crystal	symmetry	method	result
PdCu4Ge	C2/m	DFT-r2SCAN	unscreened plasma energy of free electrons 6.45 eV; least unscreened plasma energy over polarisations 5.93 eV; lowest plasmon 16.01 eV; plasmonic quality −ε1/ε2 at 633 nm 0.83; sunlight absorbed by an opaque piece 29 %; daylight through a 10 nm film 33 %
C16H16FNO3	P21	r²SCAN+rVV10	energy above hull 277 meV/atom; cohesive energy 4.92 eV/atom; density 1.41 g/cm³